Within GGA-PBEsol, Nb2VWC3 (R3m) is found to have a density of states within about 0.2 eV of the Fermi level of 0.337 states/eV per atom.